Calculated properties

OsAl in Pm-3m, 0.2 at.% excess Os; RPBE + dilute-defect thermodynamics (remark: the same calculation in r2SCAN missed its lab check on diffusion in compounds; a lower path may exist; uses lower magnetic states in which it wasn't relaxed); effective activation energy at 300 °C of diffusion by the Os antisite-vacancy pair, formation plus migration 3.50 eV; effective activation energy at 300 °C of diffusion by the divacancy, formation plus migration 5.49 eV; effective activation energy at 300 °C of diffusion by the Al interstitial, formation plus migration 6.33 eV